{"compound": "CuY3", "space_group": "Pnma", "system": "(031) face", "method": "DFT-r2SCAN", "specific surface energy [J m⁻²]": 1.09}
{"compound": "ordered InAs0.875P0.125", "space_group": "F-43m", "system": "(331) face", "method": "DFT-r2SCAN", "specific surface energy [J m⁻²]": 0.74}
{"compound": "PaCl5", "space_group": "C2/c", "system": "(001) surface", "method": "r2SCAN+rVV10", "specific surface energy [J m⁻²]": 0.17}
{"compound": "AlTi8C4", "space_group": "P6_3/mmc", "system": "(0001) face", "method": "DFT-r2SCAN", "specific surface energy [J m⁻²]": 1.97}
{"compound": "NbBa2O4", "space_group": "I4/mmm", "system": "(001) face", "method": "DFT-r2SCAN", "specific surface energy [J m⁻²]": 0.49}
{"compound": "YHf2N3", "space_group": "P-3m1", "system": "(10-12) surface", "method": "DFT-r2SCAN", "specific surface energy [J m⁻²]": 1.54}
{"compound": "thiospinel Ti2CuS4", "space_group": "Fd-3m", "system": "(311) face", "method": "DFT-r2SCAN", "specific surface energy [J m⁻²]": 0.68}
{"compound": "Sr3CaRhO6", "space_group": "R-3c", "system": "(12-32) surface", "method": "DFT-r2SCAN", "specific surface energy [J m⁻²]": 1.21}
{"compound": "InCu3", "space_group": "P6_3/mmc", "system": "(21-30) face", "method": "DFT-r2SCAN", "specific surface energy [J m⁻²]": 1.15}
{"compound": "MnAc2O5", "space_group": "Pnma", "system": "(001) face", "method": "r2SCAN+rVV10", "specific surface energy [J m⁻²]": 0.99}
{"compound": "Li2BeI4", "space_group": "I-42m", "system": "(101) surface", "method": "r2SCAN+rVV10", "specific surface energy [J m⁻²]": 0.19}
{"compound": "ScKSiO4", "space_group": "P31c", "system": "(11-20) face", "method": "DFT-r2SCAN", "specific surface energy [J m⁻²]": 0.97}